First-principles data

Calculations on LaSc3O6 in #44 (under biaxial strain of +0.5% in the (010) plane) with GGA-PBEsol yield an electron effective mass of 1.71 m_e.
Calculations on MoW3S8 in Imm2 (-1.5% uniaxial strain along [100], other dimensions held) with r2SCAN+D3(BJ) (remark: doubtful) yield an electron effective mass of 0.56 m_e.
With HSE, we obtain for SrCF in C2/m (-1.5% biaxial strain in the (001) plane) an electron effective mass of 0.84 m_e.
Calculations on Y3Sc3Ta2O14 in #5 with r²SCAN yield an electron effective mass of 1.31 m_e.
Calculations on LiScSe2 in #156 with TASK yield an electron effective mass of 0.92 m_e.
Calculations on XeF4 in #87 (at a pressure of 4 GPa) with HLE17 (remark: doubtful) yield an electron effective mass of 2.54 m_e.
Calculations on CH3F2NOS in #2 (at a pressure of 2 GPa) with HSE06+D3(BJ) yield an electron effective mass of 1.05 m_e.
With rVV10, we obtain for C10H4N2S2 in #2 (at a pressure of 4 GPa) an electron effective mass of 1.61 m_e.
Calculations on BiSc5Se6Te3 in P3m1 with TM yield an electron effective mass of 1.11 m_e.
With SCAN, we obtain for InF in #225 an electron effective mass of 0.19 m_e.
With GGA-PBEsol, we obtain for 33R-SiC (at a pressure of 4 GPa) an electron effective mass of 0.48 m_e. When SiC (alpha, wurtzite, P63mc) at ambient pressure is measured, the electron mass is 0.6 m_e (300 K).
With r²SCAN, we obtain for Sn3HfO8 in C222 (on the lattice of Sn3GeO8) an electron effective mass of 0.36 m_e.
With r²SCAN, we obtain for SrCaV2O7 in #5 (remark: doubtful) an electron effective mass of 2.54 m_e.
With r²SCAN, we obtain for AcLaTl2Te3Se in #12 (under biaxial strain of +0.5% in the (001) plane) an electron effective mass of 0.78 m_e.
Calculations on CdHgZn6Te8 in #8 with GGA-PBEsol yield an electron effective mass of 0.06 m_e.
With rev-vdW-DF2, we obtain for YAgSTe in R-3m an electron effective mass of 0.58 m_e.